DFT results

Crystal	Space group	Functional	Remark	Magnetic moment per atom [Bohr magnetons per atom]	experimental value
Cr₃Al	#166	DFT (r2SCAN)	-	0.00	-
SnSi₂O₆	#15	DFT (r2SCAN)	-	0.00	-
HfTiZnN	#63	DFT (r2SCAN)	-	0.00	-
elpasolite Cs₂NaYF₆	#225	r²SCAN+rVV10	-	0.00	-
ZnSe₂	#113	r²SCAN+rVV10	-	0.00	-
Cr3GeC	Cmcm	DFT (r2SCAN)	-	0.00	-
YMnO₃	#185	DFT (PBEsol)	the magnetic order is undecided	0.00	YMnO3 (hexagonal, P63cm): saturation moment per atom 0.04 μB (in a saturating field, average per Mn over oxygen-deficient strained film on Al2O3 with coexisting ferromagnetic and antiferromagnetic regions, SQUID magnetometry)
Ca₃SbP	#221	r²SCAN+rVV10	-	0.00	-
AlSbO₃	#148	r²SCAN+rVV10	-	0.00	-
LaNd₃O₆	#148	hybrid DFT (HSE06)	4f moments left out	0.00	-
ThFe₄B	#191	DFT (r2SCAN)	-	0.00	-
SrAlSiH	P3m1	DFT (r2SCAN)	-	0.00	-
Ti₃NiO	#63	DFT (PBEsol)	-	0.00	-
olivine-type Cd₂GeO₄	-	r²SCAN+rVV10	-	0.00	-
MgMnAl	Imma	DFT (r2SCAN)	-	0.00	-
Mn3Fe26	R3m	DFT (r2SCAN)	-	2.03	-
HfHg	P4/nmm	r²SCAN+rVV10	-	0.00	-
CuZn₂GaTe₄	#82	HSE06+D3	-	0.00	-
Cu₂AlS₃	#9	DFT (r2SCAN)	-	0.00	-
Sc₅ZrCu₄	#123	DFT (r2SCAN)	the magnetic order is undecided	0.00	-
Mn₃GeO₆	#146	DFT (r2SCAN)	the magnetic order is undecided	0.00	-
CuAu-type InGaP₂	-	DFT (r2SCAN)	-	0.00	-
ZrMo7	Im-3m	DFT (r2SCAN)	-	0.00	-
Ti2AlC MAX phase	P63/mmc	DFT (r2SCAN)	-	0.00	-
LaPdPt₃B	#191	DFT (r2SCAN)	-	0.00	-
NaGd₄S₅	#71	DFT (r2SCAN)	-	0.00	-
Ag₃ZrF₇	#8	DFT (r2SCAN)	-	0.00	-
stannite-type Cu₂MgSnS₄	-	DFT (r2SCAN)	-	0.00	-
Cs₂WS₄	#62	r²SCAN+rVV10	-	0.00	-
Ti8Nb2Os	C2/m	DFT (r2SCAN)	the magnetic order is undecided	0.00	-
AlAsSe3	Cmc21	rev-vdW-DF2	-	0.00	-
BaAuO2	C2/m	DFT (r2SCAN)	-	0.00	-